Computed values

Within HISS, Ni3Sn-type lanthanum trialuminide (remark: doubtful) is found to have a mean density of states in a window of roughly ±0.2 eV centred on E_F of 0.267 states/eV per atom.